Compound & System & Theory & Remark & Length of the new Si-O bond in the product [Å] \\
\hline
methylated amorphous SiO$_2$ with 2.8 Si-CH$_3$/nm² and 1.4 OH/nm² (model of SiOCH) & reaction O-H* + SiH3(NSi2H6) → O-SiH2(NSi2H6)* + H2, 1.45 nm² periodic slab model & r²SCAN+rVV10 & one patch of a glass that a learned potential made; the slab may have a lower form & 1.64 \\